DFT results

Within DFT (LDA), BiSbTe3 (R3m) (+1.5% uniaxial strain along [11-20]) is found to have a total energy per atom referenced to zero strain of 1.179 meV atom⁻¹ and a longitudinal stress in uniaxial tension (+) or compression (−) of 0.760 GPa.
Within DFT-PBEsol, Ti₂Ni₂GeSi (P2₁/m, No. 11) (+0.5% biaxial strain in the (010) plane) is found to have a total energy per atom referenced to zero strain of 0.547 meV atom⁻¹ and a half-trace of the in-plane stress tensor (compression negative) of 1.381 GPa.
Within PET-MAD-S 1.6 (machine-learned potential), Cu3Ni3In2Sb2 (Pmm2) (-2.4% biaxial strain in the (001) plane) is found to have a total energy per atom referenced to zero strain of 10.25 meV atom⁻¹ and a half-trace of the in-plane stress tensor (compression negative) of -4.276 GPa.
Within Buckingham (force field), TiO₂ (Pnma, No. 62) (-1.5% biaxial strain in the (001) plane) (remark: doubtful: it relaxed to a cell whose proportions differ from the given one's by over 8%) is found to have a total energy per atom referenced to zero strain of 0.937 meV atom⁻¹ and a half-trace of the in-plane stress tensor (compression negative) of -0.676 GPa.
ordered In₀.₇₅Ga₀.₂₅N (Pm, No. 6) (+1.5% biaxial strain in the (001) plane, other dimensions held) was studied in GFN1-xTB (tight binding), where its total energy per atom referenced to zero strain equals 4.195 meV atom⁻¹ and its half-trace of the in-plane stress tensor (compression negative) equals 2.673 GPa.
PtNi₂ (I4/mmm, No. 139) (-1.6% uniaxial strain along [110]) was studied in MEAM (force field), where its total energy per atom referenced to zero strain equals 0.790 meV atom⁻¹ and its longitudinal stress in uniaxial tension (+) or compression (−) equals -1.269 GPa.
Within PET-OMat-S (machine-learned potential), Hf2Zr2TiN5 (Immm) (-3% biaxial strain in the (010) plane) is found to have a total energy per atom referenced to zero strain of 40.21 meV atom⁻¹ and a half-trace of the in-plane stress tensor (compression negative) of -20.34 GPa.
A 2D slab of GeS₂ (+3% uniaxial strain in its plane, at right angles to a shortest lattice vector) was studied in DFT-PBEsol, where its total energy per atom referenced to zero strain equals 7.630 meV atom⁻¹ and its uniaxial stress (tension positive) equals 2.190 N/m.
Within EAM (force field), FeCoNi (Imm2, No. 44) (-0.5% uniaxial strain along [010]) is found to have a total energy per atom referenced to zero strain of 0.064 meV atom⁻¹ and a longitudinal stress in uniaxial tension (+) or compression (−) of -0.380 GPa.
Within RPBE, cubic BAs (F4̄3m, No. 216) (-0.8% biaxial strain in the (001) plane) is found to have a total energy per atom referenced to zero strain of 1.694 meV atom⁻¹ and a half-trace of the in-plane stress tensor (compression negative) of -2.347 GPa.
Within DFT (LDA), Ge₂Si (Pmn2₁, No. 31) (-3% uniaxial strain along [001]) (remark: doubtful) is found to have a total energy per atom referenced to zero strain of 6.268 meV atom⁻¹.
Within SevenNet-l3i5 (machine-learned potential), ScBi₂AlO₆ (R3, No. 146) (+3% biaxial strain in the (0001) plane) is found to have a total energy per atom referenced to zero strain of 20.13 meV atom⁻¹ and a half-trace of the in-plane stress tensor (compression negative) of 7.999 GPa.